Simulation summary

Q: What does r2SCAN give for InAuCuRh in Pmmm?
A: The reflectance at 450 nm is 48 %, the reflectance at 550 nm is 49 %, the reflectance at 633 nm is 51 % and the reflectance at 650 nm is 52 %.